r2SCAN meta-GGA gives 4H-ZnS in P63mc (started as P63mc (form 2)) (remark: doubtful: it includes the strain energy of another functional's geometry) an energy relative to the P63mc (form 1) structure of 0.65 meV/atom.